DFT results

## orthorhombic In$_4$GaAsSb$_4$ (Imm2), P = 4.5 GPa
r2SCAN results
remark: without LO-TO splitting
highest zone-center phonon: 227 cm⁻¹

## cubic spinel CdIn$_2$O$_4$, (111) plane strained biaxially by +1.2%
PBEsol results
lowest optical phonon at the zone centre (negative if imaginary): 81.80 cm⁻¹